- tau-MnAl (P4/mmm), +1% uniaxial strain along [100], other dimensions held: HISS (remark: doubtful; without LO-TO splitting) highest-frequency Γ mode without LO–TO splitting 266 cm^-1
- ordered Hg0.75Zn0.25Se0.5Te0.5 (Amm2): WC volume per atom 30.0 Å³ per atom